DFT results

| Crystal | Space group | System | Method | Remark | Result |
|---|---|---|---|---|---|
| BiFeZr2Te2 | P-4m2, no. 115 | - | MACE-MPA-0 (machine-learned potential) | - | lowest optical phonon at the zone centre (negative if imaginary) -40.45 cm⁻¹ |
| GST124 (GeSb2Te4) | - | sheet, biaxial in-plane strain ε = +3% | GGA-PBE | doubtful | ionization energy 5.34 eV |
| ordered Hg0.8Zn0.2S | R3m, no. 160 | under biaxial strain of -2.4% in the (10-10) plane | PBE+D3 | - | volume 24.3 Å³/atom |
| sodium scandium tetrafluoride (NaScF4) | P-6, no. 174 | under biaxial strain of -1% in the (11-20) plane | GGA-PBEsol | - | energy relative to the unstrained cell 1.039 meV/atom; mean in-plane stress, positive in tension -1.560 GPa |
| barium sulfate (BaSO4) | Cmcm, no. 63 | - | r²SCAN | - | mean electron effective mass 0.51 m_e |
| CrAgP2Se6 | - | sheet | HSE | - | electron affinity 4.23 eV |
| Ni3Ag3Sn2 | Pmm2 | -0.5% biaxial strain in the (010) plane | GGA-PBE | - | density of states within about 0.2 eV of the Fermi level 0.613 states/eV per atom |
| Cs3TaNb2O9 | P4mm | - | MACE-MPA-0+D3(BJ) (machine-learned potential) | - | formation energy -2.61 eV/atom |
| Li2CdSiSe4 | I-4 | - | GLLB-SC | doubtful | hole mass (harmonic mean over directions) 1.014 m_e |
| Mn2Fe3Co3 | Pmm2 | +2.4% uniaxial strain along [100] | MACE-MPA-0 (machine-learned potential) | - | volume 11.1 Å³/atom |
| MoW3S7Te | - | sheet | r²SCAN | doubtful | electron affinity 3.74 eV |
| V3HfO8 | P2/m, no. 10 | - | GGA-PBE | - | calculated band gap 0.00 eV |